Calculated properties

According to r2SCAN+rVV10, C28H22Ag2Cl2O8 (P-1) has a m_e* at 3° from [011] of 3.3 m_e, an electron effective mass at 22° from the a axis of 15 m_e and a m_e* at 17° from [11−1] of 39 m_e. At the r2SCAN+rVV10 level, InTbNa2Cl6 (R3) shows an electron effective mass in the ab plane of 4.7 m_e and an electron effective mass along [001] of 2.4 m_e. According to r2SCAN+rVV10, Cs2Si2Se5 (C2/c) has an a-axis electron effective mass of 0.64 m_e, a m_e*[010] of 0.67 m_e and an effective electron mass along c* of 1.4 m_e. According to r2SCAN+U, Ni2ZnRb3F9 (P-3m1) has an electron effective mass in the ab plane of 3.7 m_e and an electron effective mass along [001] of 8.6 m_e. According to r2SCAN+rVV10, TcPoF6 (C2/m) has a m_e*[010] of 3.1 m_e and an electron effective mass at 15° from the a axis of 20 m_e. According to r2SCAN, ZnCa2P2 (Cmc2_1) has an a-axis electron effective mass of 0.17 m_e, an electron effective mass along [001] of 0.93 m_e and a m_e*[010] of 1.2 m_e. According to r2SCAN, AgCrZrS4 (P2) has a m_e*[010] of 0.58 m_e, an electron effective mass at 18° from the normal to the ab plane of 1.9 m_e and an electron effective mass at 18° from the a axis of 2.0 m_e. At the r2SCAN level, Pd2P2O7 (C2/m) shows a m_e*[010] of 0.53 m_e, a m_e* at 24° from [101] of 1.1 m_e and a m_e* at 9° from [10−1] of 37 m_e. At the r2SCAN+U level, AlGaCoO4 (P4_1) shows an electron effective mass in the ab plane of 0.35 m_e and an electron effective mass along [001] of 0.36 m_e. According to r2SCAN+rVV10, In2Te2S (Imm2) has a m_e*[010] of 0.15 m_e, an a-axis electron effective mass of 0.15 m_e and an electron effective mass along [001] of 0.19 m_e. At the r2SCAN+rVV10 level, C9H7FO (P-1) shows an electron effective mass along [110] of 1.4 m_e and a m_e* at 20° from [1−10] of 25 m_e. According to r2SCAN, SrGeS2 (Pm) has a m_n* at 7° to the bc-plane normal of 0.28 m_e, a m_e*[010] of 0.44 m_e and an effective mass of electrons at an angle of 7° to the crystallographic c axis of 1.6 m_e. At the r2SCAN+rVV10 level, C10H14B2Cl4N2O4Pt (P-1) shows a m_e* at 9° from [1−10] of 2.3 m_e, an electron effective mass at 10° from the normal to the ab plane of 4.2 m_e and a m_e* at 10° from [110] of 15 m_e. At the r2SCAN+rVV10 level, C8H7CuF3N4O4S (Cc) shows an electron effective mass along [001] of 2.3 m_e and a m_e*[010] of 46 m_e. At the r2SCAN+U level, CoPdP2O7 (C2) shows an electron effective mass at 26° from the normal to the ab plane of 1.3 m_e and a m_e*[010] of 2.2 m_e. According to r2SCAN+rVV10, KPrTe2 (R-3m) has an electron effective mass in the ab plane of 0.41 m_e and an electron effective mass along [001] of 0.70 m_e. At the r2SCAN+rVV10 level, KNdTe4 (P4/nbm) shows an electron effective mass in the ab plane of 0.36 m_e and an electron effective mass along [001] of 6.6 m_e. According to r2SCAN, ScNd3O6 (R-3) has an electron effective mass in the ab plane of 1.4 m_e and an electron effective mass along [001] of 1.2 m_e. According to r2SCAN+U, Ni2SrTeO6 (R3) has an electron effective mass in the ab plane of 0.41 m_e and an electron effective mass along [001] of 0.38 m_e. At the r2SCAN level, Ta2DyRb3O8 (P-3m1) shows an electron effective mass in the ab plane of 0.47 m_e and an electron effective mass along [001] of 0.58 m_e. At the r2SCAN+U level, V6Fe4Ca3O24 (P-1) shows a m_e* at 4° from [111] of 9.9 m_e and an electron effective mass at 13° from the a axis of 20 m_e. At the r2SCAN+rVV10 level, GeI4O12 (P-1) shows an electron effective mass at 7° from the normal to the ab plane of 0.79 m_e, a m_e* at 8° from [110] of 1.3 m_e and a m_e* at 10° from [1−10] of 2.2 m_e. According to r2SCAN, Zn2Cd2NaAs3 (R-3m) has an electron effective mass in the ab plane of 0.036 m_e and an electron effective mass along [001] of 0.12 m_e. According to r2SCAN+rVV10, OsTl3Br7 (P1) has an electron effective mass at 10° from the a axis of 1.5 m_e, a m_e* at 4° from [01−1] of 8.1 m_e and a m_e* at 14° from [1−1−1] of 13 m_e.